{"formula": "o-Ni4B3", "case": "Al interstitial", "xc": "r2SCAN", "Δμ_tot of the cell upon incorporation of a single Al atom [μB]": 0.00}
{"formula": "beta-Si3N4", "sg": "No. 176", "case": "Al interstitial", "xc": "r2SCAN", "Δμ_tot of the cell upon incorporation of a single Al atom [μB]": 1}
{"formula": "orthorhombic NiSi", "sg": "No. 62", "case": "Al interstitial", "xc": "r2SCAN", "Δμ_tot of the cell upon incorporation of a single Al atom [μB]": 0.00}
{"formula": "ZnBeGe2N4", "sg": "No. 82", "case": "Al interstitial", "xc": "r2SCAN", "Δμ_tot of the cell upon incorporation of a single Al atom [μB]": 0.00}
{"formula": "Fe7Ni5", "sg": "No. 65", "case": "Al interstitial", "xc": "r2SCAN", "Δμ_tot of the cell upon incorporation of a single Al atom [μB]": -0.81}